DFT results

Calculations on Ba2NbSnO6 in Fm-3m, no. 225 with DFT-HSE06 (remark: doubtful: it includes the strain energy of another functional's geometry) yield an energy of mixing ΔE_mix (reference states: BaSnO3 and BaNbO3, both in space group Pm-3m) of 75.96 meV/atom.